Ga substituting for Si in Pd2Si (space group No. 225) (substitution level 1/8) was studied in AM05, where its density of states within about 0.4 eV of the Fermi level equals 0.447 states/eV per atom. A neutral Pt-on-Pd antisite in Fe3PtPdNi3 (space group P4mm) (32-atom cell) was studied in DFT-PBEsol, where its density of states within about 0.4 eV of the Fermi level equals 1.005 states/eV per atom, its spin polarisation near the Fermi level equals -41.07 %, its net spin moment of the cell equals 43.93 μB and its largest spin moment on one atom equals 2.920 μB.